DFT results

Within rev-vdW-DF2//r2SCAN+rVV10, HNMe2 adsorbed on AlN(10-10), with one OH on each top Al and one H on each top N (coverage 1.08 per nm², intact) (remark: not checked against measurements; the surface is metastable, as it has a lower form) is found to have an adsorption energy (negative if bound) of -0.63 eV.
Within optB88-vdW//rev-vdW-DF2, adsorbed MoO₂Br₂ on tetragonal MoSi₂(112) (Si termination, 6.5 Br/nm² preadsorbed) (1.24 nm² cell) (remark: the same calculation in rev-vdW-DF2 missed its lab check on clean surfaces; the surface itself rearranges; it may split as it lands; the layer has a lower arrangement that the search missed) is found to have an adsorption energy (negative if bound) of -2.06 eV.
CO on Mo(110) with 6.2 preadsorbed I atoms per nm² (1.12 nm² cell) was studied in r2SCAN+rVV10//rev-vdW-DF2 (remark: the same calculation in rev-vdW-DF2 missed its lab check on clean surfaces), where its adsorption energy (negative if bound) equals -1.85 eV and its change in adsorption energy from the clean surface (positive if weaker) equals 0.32 eV.
SiH₃(NiPr₂) adsorbed on the clean m-HfO₂(001) surface (coverage 0.95 per nm², intact) was studied in rev-vdW-DF2//r2SCAN+rVV10 (remark: not checked against measurements; the surface is metastable, as it has a lower form; at best metastable, as a reacted form is lower in r2SCAN+rVV10; a bond of the surface opens), where its adsorption energy (negative if bound) equals -1.82 eV.